First-principles data

crystal; case; theory; remark; result
zinc-blende AlP; F replacing P, charge state +2, F relaxed off-center; DFT (PBEsol); -; "on-site spring constant k_min of fluorine in the most compliant direction 2.6 eV/Å²; middle eigenvalue of the on-site force-constant matrix of F 3.6 eV/Å²; F self-force constant along the stiffest principal axis 6.6 eV/Å²"
rhombohedral AlLaO₃; Al vacancy defect, charge -3, atom: Al with 6 O at 1.81 to 1.92 Å, 3.8 Å from the defect; HSE06 ΔSCF on r2SCAN geometries; such values missed their lab check, which had only other elements; Al 2p core-level shift relative to the perfect crystal -0.61 eV
Mo(HCl)(NH)Cl adsorbed on Mo/N-terminated β-Mo2N(001); -; r2SCAN+rVV10//rev-vdW-DF2; "the same calculation in rev-vdW-DF2 missed its lab check; some starts fell apart, so it may be short-lived"; formation energy relative to Mo(s), HCl(g), NH₃(g) and H₂(g) -2.29 eV
monoclinic HfO₂; complex of S replacing O and interstitial H, charge +3, at a 3-fold site of O, C1 symmetry, atom: the defect's S, with 1 O and 3 Hf as neighbours; DFT (r2SCAN); -; "highest local vibrational mode (LVM) frequency with only this atom allowed to move 479 cm-1; Einstein wavenumber along the intermediate principal axis (all other atoms fixed) 351 cm-1; single-atom vibrational frequency in the softest direction with all other atoms frozen 290 cm-1"